Computed values

We ran r2SCAN shifted to the HSE06 gap on AgZr2P3O12 (space group R-3c) and found that its refractive index at long wavelengths is 1.69, its electronic permittivity is 2.85, its refractive index at 589 nm is 1.71, its birefringence at long wavelengths is 0.029, its birefringence at 589 nm is 0.031 and its Abbe number is 49. We ran r²SCAN on GaNiCa (space group Pnma) and found that its field gradient Vzz (Ca) is 1.37 ×10²¹ V/m², its field gradient's asymmetry (Ca) is 0.13, its quadrupole coupling size (Ca) is 1.35 MHz, its highest NQR line (Ca) is 0.289 MHz, its field gradient Vzz (Ni) is 1.88 ×10²¹ V/m² and its field gradient's asymmetry (Ni) is 0.04. We ran r2SCAN+rVV10 on VHg2RbBr8 (space group P-1) and found that its nearest neighbours (V–Br) is 2.48 Å, its nearest neighbours (Hg–Br) is 2.56 Å and its nearest neighbours (Rb–Br) is 3.34 Å. When VMnO3 (space group P-1) is calculated with r2SCAN+U, the field gradient Vzz (Mn) is -2.87 ×10²¹ V/m², the field gradient's asymmetry (Mn) is 0.62, the quadrupole coupling size (Mn) is 22.9 MHz, the highest NQR line (Mn) is 6.46 MHz, the field gradient Vzz (V) is 3.69 ×10²¹ V/m² and the field gradient's asymmetry (V) is 0.72. When C4H2O4 (space group P21/m) is calculated with r2SCAN+rVV10 shifted to the HSE06 gap, the refractive index at 589 nm (along b) is 1.47, the refractive index at 589 nm (at 20° from a) is 2.10 and the refractive index at 589 nm (at 20° from c) is 2.11. When Y2AlS (space group Cmcm) is calculated with r²SCAN, the elastic constant (C44) is 44.9 GPa, the elastic constant (C55) is 83.4 GPa and the elastic constant (C66) is 45.4 GPa. We ran HSE on UFeCl6 (space group C2/m) and found that its calculated band gap is 3.13 eV. When Ni3Ge4 (space group C2/m) is calculated with r²SCAN, the electrons per atom (filled shells, Ni 3d) is 8.9, the band centre from the Fermi level (filled shells, Ni 3d) is -2.42 eV, the electrons per atom (filled shells, Ge 4s) is 1.5, the band centre from the Fermi level (filled shells, Ge 4s) is -8.81 eV, the electrons per atom (filled shells, Ge 4p) is 2.8 and the band centre from the Fermi level (filled shells, Ge 4p) is -4.01 eV.